Simulation summary

## alpha-quartz GeO2 [P3121], Si on Ge's site next to Y on Ge's site, charge 0, spin 1/2, about C1 symmetry, nucleus: O with 1 Ge at 1.80 Å and 1 Y at 2.48 Å, with the most spin
HSE06 results
remark: a lower, rearranged state exists
isotropic ¹⁷O hyperfine coupling a: -44.8 MHz
axial ¹⁷O hyperfine coupling b (A∥ = a + 2b): -135 MHz
quadrupole coupling eQVzz/h of ¹⁷O: -14.2 MHz
field-gradient asymmetry η: 0.81
net spin on the atom (in its Voronoi cell): 0.926 electrons
net s spin on the atom (in its PAW sphere): 0.012 electrons

## amorphous In-Ga oxide (In:Ga = 3:1), In atom (bonded to 5 O; to 6 O without the defect; 2.88 Å from the defect) at interstitial H (charge -1; as H on metal; nearest metals In at 1.8 Å, In at 1.9 Å, In at 2.9 Å, In at 3.2 Å and In at 3.3 Å)
r²SCAN results
remark: such values missed their lab check, which had only other elements; a learned potential made the glass; usually not the lowest form at this charge
quadrupole coupling C_Q of ¹¹⁵In: -198 MHz
field-gradient asymmetry η: 0.86

## elementary step Hf(NH₃)Cl* → Hf(NH₃)* + Cl* at the Hf/N-terminated (100) surface of HfN
rev-vdW-DF2 results
remark: this method missed its lab check
activation barrier from the adsorbed reactant: 0.65 eV

## aqueous-phase hydrolysis of the Si-N linkage by H₃O⁺ in the SiF₃-NHSi(CH₃)₃ cluster representing SiCN, 3 extra explicit H2O, [etchant] = 1 M, associative pathway
PBE0-D3(BJ)/SMD//B3LYP-D4 results
remark: this method missed its lab check; probably too high, as the hydronium must stay beside the bond
Gibbs energy of the product complex relative to the separated reactants (25 °C): -40.7 kJ/mol

## wurtzite aluminum nitride [P6₃mc, No. 186], aluminum-site calcium, charge +1, spin 1, about Cs symmetry, nucleus: Al with 4 N at 1.87 to 1.90 Å, 4.54 Å from the atom with the most spin, mean of 2 alike
HSE06 results
remark: the isotropic part lacks core polarization
principal ²⁷Al hyperfine value (smallest in size): 0.68 MHz
principal ²⁷Al hyperfine value (middle in size): 0.73 MHz
principal ²⁷Al hyperfine value (largest in size): 3.13 MHz

## hydroxyl-terminated hexagonal La₂O₃(0001) with a surface OH density of 10.0 nm⁻², reaction O-H* + TaCl5 → O-TaCl4* + HCl (first ligand exchange), cell cross-section 1.20 nm² parallel to the surface
ωB97M-V//r²SCAN+rVV10 results
remark: r2SCAN+rVV10 missed its lab check on barriers; a higher saddle may lie on the way; the saddle covers only a later part of the step; the saddle may be that of another motion
transition-state energy (relative to the separated reactants): -2.69 eV

## nitrogen vacancy near the Si₂N₂O/Si(001) interface, site in the amorphous Si₂N₂O film, 1.4 Å off interface 1, CN = 3 (Si)
HSE06 results
remark: one site in one model; one charge is only metastable; includes a wider rearrangement of the stack; this method missed its lab check; includes rebonding
mass-weighted displacement ΔQ between the charge states (+1/-1): 18.6 amu^½ Å

## InGaZnO₄ (R3m) with [Si_Ga] = 4.9×10²⁰ cm⁻³ (4% of all Ga sites), crystalline, separate Ga and Zn layers, periodic dopants (q = 0), undoped r2SCAN cell, w/o SOC
r²SCAN results
remark: the same calculation in HSE06 missed its lab check
calculated change in the band gap on doping (between the host-like band edges): -0.009 eV

## gaseous OsBr3, name: osmium tribromide
G0W0@ωB97X-D3(BJ)//ωB97X-D3(BJ) results
remark: not checked against measurements
binding energy of occupied level 13 (counted from the highest, with levels of like energy grouped): 12.7 eV
binding energy of occupied level 14 (counted from the highest, with levels of like energy grouped): 12.8 eV
binding energy of occupied level 15 (counted from the highest, with levels of like energy grouped): 13.4 eV
binding energy of occupied level 16 (counted from the highest, with levels of like energy grouped): 13.9 eV
binding energy of occupied level 17 (counted from the highest, with levels of like energy grouped): 13.9 eV
binding energy of occupied level 18 (counted from the highest, with levels of like energy grouped): 14.0 eV

## amorphous 1:3:6 indium-gallium-zinc oxide, Zn atom (neighbours O at 1.93, 2.07 and 2.17 Å; H at 1.59 Å; nearest metal Ga at 2.72 Å; 1.59 Å from the defect) at an O vacancy with one H 2.3 Å away (charge 0; as H on metal; the missing O was bonded to 1 Ga and 2 Zn; the metals nearest to the vacant site are Ga at 1.7 Å, Zn at 1.8 Å, Zn at 2.2 Å, Zn at 2.6 Å and Ga at 3.2 Å)
LAK on r²SCAN geometries results
remark: not checked against measurements; a learned potential made the glass; the isotropic part lacks core polarization; this form is never the stable one in HSE06
isotropic ⁶⁷Zn hyperfine coupling: -34.4 MHz
principal ⁶⁷Zn hyperfine value (smallest in size): -23.2 MHz
principal ⁶⁷Zn hyperfine value (middle in size): -36.3 MHz
principal ⁶⁷Zn hyperfine value (largest in size): -43.6 MHz

## a P vacancy near the interface of pseudomorphic In0.5Ga0.5P on GaAs(001), 0.7 Å into the In0.5Ga0.5P from interface 1, at a site bonded to 3 Ga + 1 In
HSE06 results
remark: one site in one model
net spin moment (charge state -3): 0.00 μB
shortest distance across the vacancy, Ga-In (charge state -3): 2.65 Å

## carbon substituting for hafnium near the interface of amorphous HfO₂ on amorphous InGaZn₄O₇, site in the amorphous HfO₂ film, 1.2 Å off interface 1, CN = 5 (O)
TASK results
remark: one site in one model; includes a wider rearrangement of the stack; involves a charge at which the stack's own anions bond to each other; the same calculation in HSE06 missed its lab check
effective correlation energy U (charge +1): -1.56 eV

## adlayer of dmap on Al-terminated Ni2Al3(10-11), 1.21 nm² cell, dmap: 1-dimethylamino-2-propoxide
optB88-vdW//rev-vdW-DF2 results
remark: not checked against measurements; lies above a mixture of thinner and denser layers in rev-vdW-DF2
mean formation energy per adsorbate (3.3 per nm², against CH4(g), H2O(g), NH3(g) and H2(g)): 2.47 eV

## Rh(Me-amd)(CO)₂ + NH₂ → Rh(CH₃NC(CH₂)NCH₃)(CO)₂ + NH₃ in the gas phase, Me-amd: N,N'-dimethylacetamidinate
ωB97X-D3(BJ) results
reaction entropy at 298 K and 1 bar: -4.2 J/(mol K)
zero-point contribution to the reaction enthalpy: 4.3 kJ/mol

## fluorinated monoclinic HfO₂(1̄11) at a coverage of 18.3 F nm⁻², one impact of a neutral 75 eV Ar atom, incident along the surface normal, aim point 0.1 Å from the topmost Hf, trajectory 0.54 Å from F (1.8 Å above the top) and 0.10 Å from a top Hf, T = 0 K, depth measured down from the topmost host atom (negative above)
r²SCAN molecular dynamics results
remark: one trajectory, not a mean
distance from the projectile to its nearest atom (at 20.7 fs): 1.86 Å
distance from the projectile to its nearest atom (at 27.9 fs): 1.73 Å
distance from the projectile to its nearest atom (at 50.5 fs): 2.37 Å
distance from the projectile to its nearest atom (at 70.8 fs): 2.90 Å
distance from the projectile to its nearest atom (at 92.3 fs): 2.82 Å
distance from the projectile to its nearest atom (at 113.7 fs): 3.67 Å

## formation of RhH₂(CH₃O)(CO)₃ from RhH(CO)₃ and CH₃OH by gas-phase oxidative addition
ωB97M-V//ωB97X-D3(BJ) results
remark: this method missed its lab check on activation energies
activation enthalpy at 298 K (from separated reactants, singlet path): 150.9 kJ/mol

## wurtzite zinc(II) oxide, zinc-site lithium neighboring zinc-site silver, charge -1, spin 1/2, about Cs symmetry, nucleus: O with 3 Zn at 1.94 to 1.95 Å and 1 Ag at 2.31 Å, 2.31 Å from the atom with the most spin, mean of 2 alike
r²SCAN on HSE06 geometries results
remark: in a test radical the isotropic part was over 25% off the all-electron value
isotropic ¹⁷O hyperfine coupling a: -24.3 MHz
axial ¹⁷O hyperfine coupling b (A∥ = a + 2b): -14.3 MHz

## near-interfacial V_O defect with one H atom added, a-ZrO₂ on a-Al₂O₃, depth in a-Al₂O₃ = 0.1 Å, relative to interface 1
HSE06 results
remark: one site in one model
net spin moment (charge state 0): 1 μB
length of the H atom's shortest bond, to Al (charge state 0): 1.703 Å
intrinsic atomic orbital (IAO) charge of the H atom (charge state 0): -0.30 e
largest Hirshfeld spin of one atom, on Zr (charge state 0): 0.43 μB

## Ga-Zn-O in the amorphous phase (Ga:Zn at. ratio 5:1), O atom (bonded to 2 Ga and 1 Zn; 3.46 Å from the defect) at interstitial H (charge -1; as H on metal; nearest metals Ga at 1.6 Å, Ga at 1.7 Å, Ga at 2.8 Å, Ga at 3.0 Å and Ga at 3.1 Å)
r²SCAN results
remark: not checked against measurements; a learned potential made the glass; usually not the lowest form at this charge; without the cell's charged background, about 0.2 eV higher per unit of positive charge; with the core hole its sign may differ
initial-state O 1s binding-energy shift (relative to its element's mean in the defect-free film): 0.19 eV
initial-state O 1s binding-energy shift (relative to the same atom without the defect): 0.00 eV

## one N atom replacing one O atom in amorphous In-Ga-Zn oxide (In:Ga:Zn atomic ratio 5:1:6), parent site O, CN = 3: Ga (1.82 Å), Zn (1.85 Å), In (2.06 Å)
r²SCAN results
remark: a learned potential made the glass; not checked against measurements, and a related check on crystals missed; a single hole may be bound too weakly; one site in one model
transition level below conduction band (+1/0): 0.26 eV
transition level below conduction band (0/-1): 0.16 eV
transition level above valence band (+1/0): 0.63 eV

## Al(N(CH3)2)2(dmap) adsorbed on Al-terminated NiAl(100), dmap: 1-dimethylamino-2-propoxide
detailed balance with unit sticking on RPBE//rev-vdW-DF2 results
remark: the same calculation in rev-vdW-DF2 missed its lab check on binding energies
log10 of the desorption rate constant in s⁻¹ (200 °C): 8.6
log10 of the desorption rate constant in s⁻¹ (300 °C): 10.7
log10 of the desorption rate constant in s⁻¹ (400 °C): 12.1

## diamond cubic silicon, substitutional sulfur atom neighboring a substitutional nitrogen atom, charge 0, spin 1/2, about C3v symmetry, nucleus: Si with 4 Si at 2.35 to 2.36 Å, 3.84 Å from the atom with the most spin, mean of 3 alike
PBEsol on HSE06 geometries results
remark: the cell is far too small for this state; sensitive to the k-mesh
net spin on the atom (in its Voronoi cell): 0.007 electrons

## a-In-Mg-O (In:Mg = 5:1) containing an H_i defect
DD-PBE0 results
remark: a learned potential made the glass; not checked against measurements; some of its traps are shallow in r2SCAN, and may ionise in a larger cell
standard deviation over samples of the transition level (+1/-1, between each charge's most stable site): 0.13 eV

## hexagonal NbSi₂ (niobium disilicide) [P6₂22, No. 180], freestanding (101̄0) thin film (t = 1.62 nm), atomic layers: 23, termination: Si on both faces, as-cut spacing to next Si layer: 0.66 Å
r²SCAN results
density of states at the Fermi level: 0.494 states/(eV atom)

## amorphous As2Se3, one CH4 molecule, at one cell's bottleneck, in a ring of 6 As and 5 Se atoms, centred 2.08 Å from the nearest atom of the undisturbed glass, closest contact H to As 2.60 Å, at the transition state
r²SCAN+rVV10 results
remark: a learned potential made the glass; one of the path's saddles is unconfirmed, so the barrier may be too low; a lower path may be missing
harmonic wavenumber of the guest with the glass held still (highest mode): 3190 cm-1
harmonic wavenumber of the guest with the glass held still (2nd highest mode): 3160 cm-1
harmonic wavenumber of the guest with the glass held still (3rd highest mode): 3130 cm-1
harmonic wavenumber of the guest with the glass held still (4th highest mode): 3000 cm-1
harmonic wavenumber of the guest with the glass held still (5th highest mode): 1530 cm-1
harmonic wavenumber of the guest with the glass held still (6th highest mode): 1520 cm-1

## protolytic elimination of HCl from PtClF(CO)₂ + HF to form PtF₂(CO)₂ in the gas phase
r²SCAN-D4//ωB97X-D3(BJ) results
remark: the same calculation in ωB97M-V missed its lab check on transition metals' reaction enthalpies
reaction enthalpy at 298 K: 52.9 kJ/mol

## cubic Mo (molybdenum) [Im3̄m, No. 229], substitutional Al-Ti pair (both on Mo sites), supercell of 108 sites, pair distance 3.10 Å, ideal sites 3.15 Å apart, 4 shared host neighbours
r²SCAN results
remark: this method missed its lab check on indium's pairs in Cu and Ag
binding energy (positive if they attract): -0.112 eV

## wurtzite GaN [P63mc], Li on Ga's site next to Sc on Ga's site, net spin 1 μB at charge -1 and 0 μB at charge -2
HSE06 results
remark: such barriers missed their lab check, and real ones can be far lower
classical capture barrier from the configuration-coordinate curves (electron capture at charge -1): 0.52 eV
Marcus capture barrier (electron capture at charge -1): 0.76 eV
Marcus capture barrier (hole capture at charge -2): 0.08 eV

## elementary step CHCC* → CH* + C2* on the Al-terminated D0₂₃-ZrAl₃(110) slab
RPBE//rev-vdW-DF2 results
activation barrier from the adsorbed reactant: 1.70 eV

## inward diffusion of O at the Mo/Si-terminated tetragonal MoSi₂(110) surface, 1.9 O atoms/nm², from the lowest-energy site within 2.15 Å below the surface to the lowest-energy site at a depth of 2.15–4.3 Å
r²SCAN+rVV10 + harmonic transition-state theory on rescaled rev-vdW-DF2 geometries and vibrations results
remark: not checked against measurements; a host atom moved far off its site
log10 of the rate constant in s⁻¹ (200 °C): -14.7
log10 of the rate constant in s⁻¹ (300 °C): -9.9
log10 of the rate constant in s⁻¹ (400 °C): -6.6

## adsorbate-free (111) surface of CoSi₂ with Si/Co/Si as its top three atomic layers, C atom (in CH3; bonded to 3 H, and to Si of the surface) of reacted InMe3 (split into CH3In (on Co and Si), CH3 (on Co and Si) and CH3 (on Si)), at a coverage of 0.91/nm²
RPBE ΔSCF on r²SCAN+rVV10 geometries results
remark: not checked against measurements; other products may be lower
core-level C 1s binding-energy shift (relative to C bonded to 3 H and In in gaseous InMe3, after adding the adsorbate-free surface's work function): -0.75 eV

## CO2 adsorbed on fluorinated rutile SnO2(110), with 4.7 terminal F and 4.7 bridging F per nm², coverage 0.78 per nm², intact
r²SCAN+rVV10 results
remark: not checked against measurements; depends on the slab's thickness
adsorption energy (negative if bound): -0.34 eV